{"formula": "Ag2SbS3 (0 1 0) surface", "sg": "Imm2, no. 44", "case": "11.8-Å-thick slab", "xc": "PBEsol+D3(BJ)", "remark": "doubtful: the cell's symmetry or starting geometry may have kept it from a lower structure", "DOS near EF (about ±0.2 eV) [states/eV per atom]": 0.303}
{"formula": "TiNb (1 1 0) surface", "sg": "P4/mmm, no. 123", "case": "9.7-Å-thick slab", "xc": "r2SCAN", "work function Φ [eV]": 4.7}
{"formula": "W3Mo2S6Se4", "sg": "Cm, no. 8", "case": "free-standing 2D crystal, 2-layer-thick film", "xc": "HSE06+D3(BJ)", "EA [eV]": 3.8}
{"formula": "TaMo2Si6", "sg": "C222, no. 21", "xc": "r²SCAN+SOC", "DOS near EF (about ±0.4 eV) [states/eV per atom]": 0.256}
{"formula": "NaBGeO4", "sg": "I-4", "case": "(100) surface, 7.2 Å film", "xc": "PBEsol", "calculated minimum direct band gap [eV]": 2.754}
{"formula": "LaIrGe2Si", "sg": "I4mm, no. 107", "xc": "HSE06", "DOS near EF (about ±0.2 eV) [states/eV per atom]": 0.261}
{"formula": "KSnH (1 0 0) surface", "sg": "Ama2, no. 40", "case": "14.0-Å-thick slab", "xc": "HSE06", "EA [eV]": 2.6}
{"formula": "beta-nickel pyrophosphate (1 1 0) surface", "case": "5.0-Å-thick slab", "xc": "HSE06", "remark": "not the ground state", "total magnetic moment per atom [μB per atom]": 0.4}
{"formula": "Pd7Ag2", "sg": "P-31m", "xc": "EV93", "DOS near EF (about ±0.2 eV) [states/eV per atom]": 1.357}
{"formula": "Mg4Pd3Au (11-20) surface", "sg": "R-3m, no. 166", "case": "4.5-Å-thick slab", "xc": "r2SCAN", "work function Φ [eV]": 3.8}
{"formula": "scandium(III) selenide (Sc2Se3)", "sg": "P-31c, no. 163", "case": "neutral Se(i), in the selenium-rich limit, using a cell of 40 atoms", "xc": "PBEsol", "defect formation enthalpy ΔHf [eV]": 1.3}
{"formula": "SrS2O6", "sg": "R3", "xc": "rVV10", "remark": "without LO-TO splitting", "highest phonon wavenumber at q = 0 (without LO–TO splitting) [1/cm]": 1143}
{"formula": "Co2AlSi2", "sg": "P-3m1, no. 164", "case": "In(Co), substituted fraction x = 1/12", "xc": "SevenNet-0 (machine-learned potential)", "substitutional energy [eV]": 3.2}
{"formula": "SnGe5", "sg": "P-3m1, no. 164", "case": "neutral V(Ge) (site 3 of 5), in the tin-rich limit, using a cell of 36 atoms", "xc": "HSE06", "remark": "doubtful: it includes the strain energy of another functional's geometry", "defect formation enthalpy ΔHf [eV]": 2.5}
{"formula": "Co4Cu", "case": "(110)-oriented film, approximately 12 Å thick, {210} in cubic notation, with ruthenium replacing the outermost cobalt", "xc": "PBEsol", "average nearest-neighbour interatomic distance [Å]": 2.425, "thickness d from the bottommost to the topmost atom [Å]": 10.91, "substituent–host nearest-neighbor distance in the film [Å]": 2.399}
{"formula": "CuGa2Te4", "sg": "P-42m", "xc": "PBEsol+D3(BJ)", "DOS near EF (about ±0.4 eV) [states/eV per atom]": 0.464}
{"formula": "La2Sn2O7", "sg": "Fd-3m", "case": "Cu substituting for Sn, 1 in 8", "observed": "undoped La2Sn2O7 (pyrochlore, Fd-3m): band gap 4.3 eV", "xc": "PBE0", "calculated max. energy gap near EF [eV]": 2.308, "total magnetic moment per cell [μB]": 1, "largest local spin magnetic moment μ_spin [μB]": 0.473}
{"formula": "Ni2Se3", "sg": "R-3c", "case": "(0001) surface, 5.2 Å film", "xc": "PBEsol", "average nearest-neighbour interatomic distance [Å]": 2.279, "geometric slab thickness excluding atomic radii [Å]": 2.766, "closest atom–atom distance [Å]": 2.254}
{"formula": "Fr2RbScF6", "sg": "Fm-3m", "case": "Ti substituting for Sc, 1 in 4", "xc": "r2SCAN", "total magnetic moment per cell [μB]": 0.998, "largest local spin magnetic moment μ_spin [μB]": 0.905}
{"formula": "In3Ga3N5As", "sg": "Cm", "xc": "r2SCAN", "DOS near EF (about ±0.4 eV) [states/eV per atom]": 0.070}
{"formula": "CsKAg2F6", "sg": "I422", "xc": "SevenNet-l3i5 (machine-learned potential)", "remark": "doubtful", "enthalpy of formation [eV per atom]": -1.9}
{"formula": "KLa2TaO6", "sg": "R3, no. 146", "xc": "r²SCAN+D3(BJ)", "calculated max. energy gap near EF [eV]": 4.197, "calculated energy of the lowest unoccupied state relative to the highest occupied state [eV]": 4.197}
{"formula": "SrCu4Ga4", "sg": "I4/m", "case": "(101) surface, 7.9 Å film", "xc": "r2SCAN", "work function Φ [eV]": 4.4}
{"formula": "Sc5Ga2Te", "sg": "Fmmm", "case": "neutral Sc vacancy (12-fold site), 32-atom cell, from the pure elements", "xc": "LDA", "remark": "doubtful: it includes the strain energy of another functional's geometry", "defect formation enthalpy ΔHf [eV]": 1.9}